Computed values

Q: What does ωB97M-V/C-PCM//B3LYP-D4 give for the NH3-assisted Zr-O hydrolysis step in aqueous etching of ZrO2 (modeled by the Zr(OH)3-OZr(OH)3 cluster) (3 further explicit waters, etchant at 1 mol/L, hydrolysis) (remark: this method missed its lab check; in ωB97M-V/SMD it lies below a neighboring minimum, so is no barrier from that side; includes the metal's uptake of water; the metal may hold too few waters; forms with a further bridge, which can be much lower, were left out)?
A: The Gibbs energy of the transition state relative to the separated reactants (Zr-O breaks, 25 °C) is -90.8 kJ/mol.

Q: What does LC-ωPBE-D3(BJ)/SMD//B3LYP-D4 give for the aqueous reaction of the OH⁻ ion with Zr(OSiH3)2(OH)–OSiH3 (a molecular model of zirconium silicate) to cleave the Zr–O linkage (3 further explicit waters, etchant at 1 mol/L, hydrolysis) (remark: this method missed its lab check; the vibrations don't confirm a saddle; includes the metal's uptake of water; the metal may hold too few waters; forms with a further bridge, which can be much lower, were left out)?
A: The Gibbs energy of the transition state relative to the separated reactants (Zr-O breaks, 25 °C) is -10.3 kJ/mol.

Task: estimate the ωB97M-V/C-PCM//B3LYP-D4 result for GeH2(GeH3)-H + H2O2 + HCl in water, oxidation at the Ge-H bond (cluster model of germanium) (3 further explicit waters, etchant at 1 mol/L, its parts already together, one-step oxidation) (remark: this method missed its lab check; probably too high, as this functional overestimates saddles with a long O-O bond).
Answer: Gibbs energy of the transition state relative to the separated reactants (Ge-O forms, H-O forms, Ge-H breaks and O-O breaks, 25 °C) 136.5 kJ/mol

Task: estimate the ωB97M-V/C-PCM//B3LYP-D4 result for the combined attack of HF and H3O⁺ on a GeH2(OH)-SiH3 cluster representing SiGe with Ge–Si bond rupture in aqueous medium (3 further explicit waters, etchant at 1 mol/L, its parts already together, direct path with no adduct) (remark: this method missed its lab check).
Answer: Gibbs energy of the transition state relative to the separated reactants (Ge-F forms, Ge-Si breaks and 3 H transfers, 25 °C) 190.7 kJ/mol and Gibbs energy of the product complex relative to the separated reactants (25 °C) -17.4 kJ/mol

Task: estimate the ωB97M-V/SMD//B3LYP-D4 result for the aqueous oxidation of the Ge-Si bond of GeH(SiH3)2-SiH3 (a cluster model of SiGe) by H2SO5 (3 further explicit waters, etchant at 1 mol/L, its parts already together, one-step oxidation) (remark: this method missed its lab check; probably too high, as this functional overestimates saddles with a long O-O bond).
Answer: Gibbs energy of the transition state relative to the separated reactants (Ge-O forms, Si-O forms, Ge-Si breaks, O-O breaks and H transfer, 25 °C) 134.3 kJ/mol

Q: What does r²SCAN-D4/SMD//B3LYP-D4 give for the acid hydrolysis of the Si–Cl bond in Si(SiH3)3–Cl (a cluster model of halogen-etched silicon) by H3O⁺ in aqueous solution (1 further explicit water, etchant at 1 mol/L, direct path with no adduct) (remark: this method missed its lab check; no saddle was found, so a constrained structure stands in for it; with so few waters the separated reactants lie too high, so the etchant seems too reactive)?
A: The Gibbs energy of the transition state relative to the separated reactants (Si-O forms and Si-Cl breaks, 25 °C) is 120.9 kJ/mol.

Q: What does ωB97M-V/SMD//B3LYP-D4 give for the aqueous cleavage of the Si-Si bond of SiH(SiH3)2-SiH3 (a cluster model of silicon) by water (1 further explicit water, in pure water, direct path with no adduct) (remark: this method missed its lab check; a structure keeps a stray imaginary mode)?
A: The Gibbs energy of the transition state relative to the separated reactants (Si-O forms, Si-Si breaks and H transfer, 25 °C) is 163.0 kJ/mol.